First-principles data

## Sn$_4$Co (Ccce, no. 68)
r²SCAN results
remark: without LO-TO splitting
highest zone-center phonon: 196 cm-1